Calculated properties

r2SCAN+rVV10 run on Al2TeSe2 (Cc) finished: density = 4.19 g/cm³, energy above competing phases = 46 meV/atom, cohesive energy = 3.89 eV/atom
revTPSS run on ZrZn4 (Fm-3m) finished: density = 7.73 g/cm³, states at Fermi level = 0.27 per eV per atom